Formula	Symmetry	System	Method	Result
MnGe2F6	P-1	-	PBEsol+DMFT	maximum PM-phase persistent d-shell moment 4.915 μ_B; maximum instantaneous local moment of a d shell 4.924 μ_B
Cr2YSi2	I4/mmm	+2% (001) biaxial strain, out-of-plane dimension fixed	PBEsol+DMFT	maximum PM-phase persistent d-shell moment 1.857 μ_B; maximum instantaneous local moment of a d shell 2.675 μ_B; m*/m_band 3.717
Cu3Ag2Co2	R3m	at 3 GPa	PBEsol+DMFT	maximum PM-phase persistent d-shell moment 1.198 μ_B; maximum instantaneous local moment of a d shell 1.721 μ_B; m*/m_band 3.260
TiMnIr	Imma	-	PBEsol+DMFT	maximum PM-phase persistent d-shell moment 1.297 μ_B; maximum instantaneous local moment of a d shell 2.373 μ_B; m*/m_band 1.973